## fluorite-type SiO2 [Fm-3m]
rSCAN results
remark: doubtful: it includes the strain energy of another functional's geometry
energy relative to the rutile structure: 1166 meV/atom